Computed values

Crystal & Symmetry & Method & Remark & Mixing energy relative to TiCoSi and TiNiSi in the Pnma structure [meV per atom] \\
\hline
orthorhombic NiCoTi$_{2}$Si$_{2}$ & Pmc2$_{1}$ & LDA & doubtful: it includes the strain energy of another functional's geometry & 7.791 \\